Crystal	Symmetry	Functional	Compression modulus [GPa]
YSc₃GeBiTe₂	Pm	r²SCAN	66
Au₃TaSe₄ (gold tantalum selenide)	P4̄3m	PET-OMat-S (machine-learned potential)	28